| Compound | Symmetry | Method | Isotropic shear modulus μ (Hill approximation) [GPa] | Young's modulus E in the Hill approximation [GPa] | Hill-averaged Poisson ratio | Aggregate compressional wave velocity VP [km s⁻¹] | Shear sound speed (polycrystalline) [km s⁻¹] | Elastic Debye temperature θD [K] |
|---|---|---|---|---|---|---|---|---|
| PtSbSe | Pmn21 | MACE-MPA-0 (machine-learned potential) | 37.21 | 98.85 | 0.328 | 3.870 | 1.957 | 231.2 |